Formula	Symmetry	Functional	V/N [A^3/atom]
ZnHgSe₂	P3m1	Stillinger-Weber (force field)	25